Computed values

formula & system & functional & remark & result \\
\hline
amorphous In-Zn oxide (In:Zn = 5:1) & O atom (neighbours In at 2.16 Å (which has 6 O), In at 2.16 Å (6 O), In at 2.18 Å (6 O)), defect-free, quenched sample 5, 1 eV broadening, energy scale calibrated to ZnO's measured peak & r2SCAN with a full core hole & such values missed their lab check; a learned potential made the glass & onset of the O K-edge absorption (where the cross-section reaches 0.25 Mb) 530.80 eV; centroid of the O K-edge absorption (over 528 to 548 eV) 537.96 eV; peak energy of the O K-edge absorption (1st of 2 peaks) 532.6 eV; peak energy of the O K-edge absorption (2nd of 2 peaks) 537.3 eV \\
amorphous InGaZnO4 of low density (5.24 g/cm³) & O atom (of those within 4 Å) whose 1s level changes most at an O vacancy (charge 0) & r2SCAN with half a core hole & such values missed their lab check; a learned potential made the glass; some sites aren't minima in HSE06; some sites include a lasting rearrangement of the glass & onset of the O K-edge absorption (where the cross-section reaches 0.25 Mb, with 1 eV broadening, calibrated to ZnO's measured peak, mean over the 5 sites where it's bonded to 1 In and 2 Ga) 531.83 eV; onset of the O K-edge absorption (where the cross-section reaches 0.25 Mb, with 1 eV broadening, calibrated to ZnO's measured peak, mean over the 8 sites where it's bonded to 1 In, 1 Ga and 1 Zn) 531.44 eV; centroid of the O K-edge absorption (over 528 to 548 eV, with 1 eV broadening, calibrated to ZnO's measured peak, mean over 33 sites) 538.82 eV; centroid of the O K-edge absorption (over 528 to 548 eV, with 1 eV broadening, calibrated to ZnO's measured peak, lowest of 33 sites) 538.25 eV; centroid of the O K-edge absorption (over 528 to 548 eV, with 1 eV broadening, calibrated to ZnO's measured peak, highest of 33 sites) 539.19 eV; scatter (1σ) of the centroid of the O K-edge absorption (over 33 sites) 0.29 eV \\
amorphous In-Zn mixed oxide with a molar In-to-Zn ratio of 2:1 & O atom (of a hydroxyl; neighbours In at 2.22 Å (which has 6 O), In at 2.25 Å (6 O), In at 2.37 Å (6 O); H at 0.983 Å; 0.98 Å from the defect) at interstitial H (charge +1; as a hydroxyl; nearest metals In at 2.7 Å, In at 2.8 Å, Zn at 2.8 Å, In at 2.9 Å and In at 3.1 Å), broadening = 1 eV, energy calibrated to expt. ZnO peak & r2SCAN with half a core hole & such values missed their lab check; a learned potential made the glass & onset of the O K-edge absorption (where the cross-section reaches 0.25 Mb) 533.64 eV; centroid of the O K-edge absorption (over 528 to 548 eV) 539.83 eV; peak energy of the O K-edge absorption (1st of 2 peaks) 535.3 eV; peak energy of the O K-edge absorption (2nd of 2 peaks) 539.4 eV \\
amorphous In-Ga-Zn oxide (In:Ga:Zn = 2:3:1) & O atom (neighbours Ga at 1.96 Å (which has 4 O), Ga at 2.02 Å (5 O), In at 2.19 Å (6 O), In at 2.35 Å (6 O)), defect-free, quenched sample 3, 1 eV broadening, energy scale calibrated to ZnO's measured peak & LAK with a full core hole on r2SCAN geometries & such values missed their lab check; a learned potential made the glass & onset of the O K-edge absorption (where the cross-section reaches 0.25 Mb) 532.25 eV; centroid of the O K-edge absorption (over 528 to 548 eV) 538.26 eV; peak energy of the O K-edge absorption (1st of 2 peaks) 533.9 eV; peak energy of the O K-edge absorption (2nd of 2 peaks) 539.2 eV \\